{"compound": "Ag(111) on LaAlO3(11−20) (rhombohedral perovskite structure)", "method": "r²SCAN+rVV10 with HSE06 band edges", "φBn [eV]": 1.59}
{"compound": "monolayer MoSi2N4 on Al(110)", "method": "r²SCAN+rVV10 with HSE06 band edges", "remark": "this method failed a lab check: a barrier's change between two contacts, against spectra", "φBn [eV]": 0.235, "φBp [eV]": 2.142}
{"compound": "Cmcm ZrTe5(010) on Fddd BaAu2P4(011)", "method": "r²SCAN+rVV10 with HSE06 band edges", "remark": "this method failed a lab check: a barrier's change between two metals on one substrate", "φBn [eV]": 0.66, "φBp [eV]": 0.10}
{"compound": "V5Si3 on SiGe(001)", "method": "r²SCAN with HSE06 band edges", "φBn [eV]": 0.68, "φBp [eV]": 0.36}